AlInGa4Sb6 in Cm
functional: r²SCANh
calculated band gap: 0.74 eV

monoclinic HfZrNbN3 in C2
functional: revPBE
density of states within about 0.4 eV of the Fermi level: 0.338 states/eV per atom